When tetragonal Au$_4$Mg$_3$Nb [#123] (-1% equibiaxial strain in (001)) is calculated with PBEsol (remark: doubtful: the k-mesh, or the interpolation on it, may be too coarse), the electronic DOS in a window of about ±0.2 eV centered on the Fermi energy is 0.422 states/eV per atom.
We ran HSE06+D3(BJ) on rhombohedral GaSb$_2$Se [#160] and found that its electronic DOS in a window of about ±0.2 eV centered on the Fermi energy is 0.319 states/eV per atom and its average Fermi velocity is 6.333 10⁵ m/s.
We ran PBEsol on orthorhombic Mo$_2$Nb$_3$W$_3$ [#35] (uniaxially strained by +1% along [100]) and found that its electronic DOS in a window of about ±0.2 eV centered on the Fermi energy is 0.573 states/eV per atom, its strain energy is 1.597 meV/atom and its uniaxial stress (tension positive) is 3.342 GPa.
We ran rev-vdW-DF2 on rhombohedral AgCu$_2$Sn$_4$ [#166] and found that its electronic DOS in a window of about ±0.2 eV centered on the Fermi energy is 0.408 states/eV per atom.
We ran vdW-DF3-opt2 on cubic BaNbO$_3$ (P = 12 GPa) and found that its electronic DOS in a window of about ±0.2 eV centered on the Fermi energy is 0.234 states/eV per atom.
We ran LDA on Zr6AuSn [Pm-3] and found that its electronic DOS in a window of about ±0.2 eV centered on the Fermi energy is 0.654 states/eV per atom.
We ran r²SCAN+D3(BJ) on monoclinic Ni$_2$Te$_6$V [#12] (P = 6 GPa) and found that its electronic DOS in a window of about ±0.2 eV centered on the Fermi energy is 0.439 states/eV per atom, its spin polarization P close to the Fermi level is 23.63 % and its largest single-site spin moment (m$_{max}$) is 1.894 Bohr magnetons.
When tetragonal Co$_5$Hf$_4$Mg [#123] is calculated with MS0, the electronic DOS in a window of about ±0.2 eV centered on the Fermi energy is 1.107 states/eV per atom.
When CaPtGe2 [R-3m] (on the lattice of BaPtGe2) is calculated with r²SCAN, the electronic DOS in a window of about ±0.2 eV centered on the Fermi energy is 0.309 states/eV per atom and the average Fermi velocity is 7.376 10⁵ m/s.
We ran PBEsol on monoclinic C$_4$GeSi$_4$Sn [#8] (-3.6% equibiaxial strain in (010)) and found that its electronic DOS in a window of about ±0.2 eV centered on the Fermi energy is 0.068 states/eV per atom, its strain energy is 42.42 meV/atom and its average in-plane normal stress (+ tensile, − compressive) is -14.48 GPa.
When BaSb [P63/mmc] is calculated with PBEsol, the electronic DOS in a window of about ±0.2 eV centered on the Fermi energy is 1.150 states/eV per atom, the average Fermi velocity is 3.371 10⁵ m/s and the energy difference ΔE with respect to the P$\bar{6}$2m phase is 340.0 meV/atom.
We ran MS-PBEl on rhombohedral FeNb$_3$Zr [#160] and found that its electronic DOS in a window of about ±0.2 eV centered on the Fermi energy is 0.970 states/eV per atom.
We ran HSE06 on orthorhombic CuO$_2$Sr [#63] and found that its electronic DOS in a window of about ±0.2 eV centered on the Fermi energy is 0.108 states/eV per atom.
We ran HSE06 on α-tungsten monocarbide (uniaxially strained by +1.5% along [11$\bar{2}$0]) and found that its electronic DOS in a window of about ±0.2 eV centered on the Fermi energy is 0.092 states/eV per atom, its strain energy is 5.046 meV/atom and its uniaxial stress (tension positive) is 10.24 GPa.
We ran r²SCAN on monoclinic Cu$_2$Ni$_3$Sn$_2$ [#8] and found that its electronic DOS in a window of about ±0.2 eV centered on the Fermi energy is 0.614 states/eV per atom.
When rhombohedral Ge$_2$NiRuSi$_2$ [#166] is calculated with MVS, the electronic DOS in a window of about ±0.2 eV centered on the Fermi energy is 0.365 states/eV per atom.
When In3GaAs3P [P4/mmm] (+2.4% biaxial strain in the (001) plane, other dimensions held) is calculated with LDA, the electronic DOS in a window of about ±0.2 eV centered on the Fermi energy is 0.598 states/eV per atom.
When hexagonal Al$_6$Ga$_2$Mn [#189] is calculated with PBEsol (remark: doubtful), the electronic DOS in a window of about ±0.2 eV centered on the Fermi energy is 0.336 states/eV per atom.
When tetragonal Co$_2$NiPt [#123] (-1.6% equibiaxial strain in (001)) is calculated with PBEsol, the electronic DOS in a window of about ±0.2 eV centered on the Fermi energy is 1.002 states/eV per atom, the average Fermi velocity is 3.395 10⁵ m/s, the spin polarization P close to the Fermi level is -59.93 %, the largest single-site spin moment (m$_{max}$) is 1.749 Bohr magnetons, the strain energy is 7.283 meV/atom and the average in-plane normal stress (+ tensile, − compressive) is -6.196 GPa.
We ran r²SCAN on tetragonal Ca$_3$CuN$_2$O [#123] and found that its electronic DOS in a window of about ±0.2 eV centered on the Fermi energy is 0.541 states/eV per atom.
We ran LDA on monoclinic PtTe$_4$Ti [#10] (P = 4 GPa) and found that its electronic DOS in a window of about ±0.2 eV centered on the Fermi energy is 0.640 states/eV per atom.
When CsCl-type cobalt monosilicide [#221] (uniaxially strained by +0.8% along [001]) is calculated with GW (G₀W₀@PBEsol), the electronic DOS in a window of about ±0.2 eV centered on the Fermi energy is 0.832 states/eV per atom and the spin polarization P close to the Fermi level is -59.25 %.
When hexagonal C$_2$MgSiTi$_4$ [#187] is calculated with r²SCAN, the electronic DOS in a window of about ±0.2 eV centered on the Fermi energy is 0.468 states/eV per atom, the polycrystalline shear modulus in the Voigt-Reuss-Hill approximation is 79.89 GPa, the aggregate Young's modulus Y (VRH) is 198.5 GPa, the elastic modulus C$_{11}$ is 276.4 GPa, the elastic modulus C$_{12}$ is 73.76 GPa and the elastic modulus C$_{13}$ is 52.65 GPa.
We ran PBEsol on tetragonal Si$_8$W [#139] and found that its electronic DOS in a window of about ±0.2 eV centered on the Fermi energy is 0.344 states/eV per atom.
We ran PBEsol on monoclinic PdV$_5$ [#12] (-1.5% equibiaxial strain in (001)) and found that its electronic DOS in a window of about ±0.2 eV centered on the Fermi energy is 0.879 states/eV per atom, its strain energy is 6.025 meV/atom and its average in-plane normal stress (+ tensile, − compressive) is -4.944 GPa.
We ran LDA on hexagonal AlHfNi [#189] (uniaxially strained by -3.6% along [1$\bar{1}$00]) and found that its electronic DOS in a window of about ±0.2 eV centered on the Fermi energy is 0.528 states/eV per atom.
When hexagonal barium ruthenium trioxide [#186] (-3% equibiaxial strain in (10$\bar{1}$0)) is calculated with r²SCAN, the electronic DOS in a window of about ±0.2 eV centered on the Fermi energy is 0.730 states/eV per atom, the strain energy is 17.07 meV/atom and the average in-plane normal stress (+ tensile, − compressive) is -6.436 GPa.
When monoclinic LaPbRuSi [#11] (uniaxially strained by -1% along [010]) is calculated with r²SCAN, the electronic DOS in a window of about ±0.2 eV centered on the Fermi energy is 0.400 states/eV per atom, the strain energy is 0.835 meV/atom and the uniaxial stress (tension positive) is -1.191 GPa.
We ran vdW-DF2 on GdHgGa [P63/mmc] (+2% uniaxial strain along [1-100]) and found that its electronic DOS in a window of about ±0.2 eV centered on the Fermi energy is 0.829 states/eV per atom, its spin polarization P close to the Fermi level is -38.20 % and its largest single-site spin moment (m$_{max}$) is 6.841 Bohr magnetons.
We ran MN12-SX on Ba3BiO [Pm-3m] and found that its electronic DOS in a window of about ±0.2 eV centered on the Fermi energy is 0.527 states/eV per atom.
We ran r²SCAN on Nb2V2CN3 [Cmmm] and found that its electronic DOS in a window of about ±0.2 eV centered on the Fermi energy is 0.564 states/eV per atom.
When Ru2CoAgAl6 [Amm2] (at 20 GPa) is calculated with LDA, the electronic DOS in a window of about ±0.2 eV centered on the Fermi energy is 0.339 states/eV per atom.